According to r²SCAN+rVV10, TlAgHgO2 (C2/c) has an incompressibility of 36 GPa. According to r²SCAN, bismuth manganese trioxide (BiMnO3) (Pna2_1) has a V/N of 12.2 Å³ per atom. At the HSE06 level, Cs2MnF5 (P4/mmm) shows a ΔHf of -2.90 eV atom⁻¹. At the r²SCAN level, Er11Au3 (Pnma) shows a V/N of 28.2 Å³ per atom.